Simulation summary

According to DFT-PBEsol, FeCoPd4Ni10 (C2/m) has a ΔH_mix relative to CoPd₂Ni₅ (Immm) and FePd₂Ni₅ (Immm) of -2.303 meV atom⁻¹, a νH of 0.367, an isotropic aggregate VP of 5.433 km s⁻¹, an isotropic aggregate VS of 2.492 km s⁻¹ and an elastic-constant Debye temperature TD of 367.8 K.